Computed values

- rubidium tetrathiomolybdate (No. 62), (101) slab, outermost layer Rb, subsurface 2 S, S, Mo, Rb, RbS2 and S: r2SCAN+rVV10 outer atoms move out from slab middle (Rb) -0.31 Å
- HfV2Ga4 (I4/mmm), (100) surface, ending in 2 Ga over HfV2: r2SCAN outer atoms move out from slab middle (Ga) -0.01 Å
- CoAs2O6 (No. 162), (10-11) slab, outermost layer half a layer of Co, subsurface O: r2SCAN+U outer atoms move out from slab middle (Co) -0.60 Å
- TiWCu (No. 129), (100) slab, outermost layer half a layer of TiWCu, subsurface TiWCu: r2SCAN outer atoms move out from slab middle (Ti) -0.12 Å, outer atoms move out from slab middle (W) -0.17 Å, outer atoms move out from slab middle (Cu) -0.11 Å
- AsPO4 (No. 62), (011) slab, outermost layer As, subsurface O: r2SCAN+rVV10 outer atoms move out from slab middle (As) -0.54 Å
- Cs2TaCl6 (Fm-3m), (110) surface, ending in 2 Cl over Cs2TaCl2: r2SCAN+rVV10 outer atoms move out from slab middle (Cl) 0.03 Å
- BaAuSbTe3 (P21/m), (001) surface, ending in Te over Sb, Te and Ba: r2SCAN+rVV10 outer atoms move out from slab middle (Te) -0.02 Å
- CdAl4O7 (C2/c), (111) surface, ending in O over Cd, Al and O: r2SCAN outer atoms move out from slab middle (O) -1.12 Å
- Ag2FeF6 (No. 12), (001) slab, outermost layer half a layer of Ag, subsurface 3 F: r2SCAN outer atoms move out from slab middle (Ag) -1.15 Å
- Mg3VO4 (No. 13), (10-1) slab, outermost layer Mg3VO4, subsurface Mg3VO4: r2SCAN+U outer atoms move out from slab middle (O) 0.01 Å, outer atoms move out from slab middle (Mg) -0.04 Å, outer atoms move out from slab middle (V) -0.02 Å
- UAsP (No. 129), (101) slab, outermost layer P, subsurface As: r2SCAN outer atoms move out from slab middle (P) -0.08 Å
- Gd5Fe2B6 (No. 166), (10-11) slab, outermost layer half a layer of B, subsurface Gd, Gd, 2 B and Fe: r2SCAN outer atoms move out from slab middle (B) -0.27 Å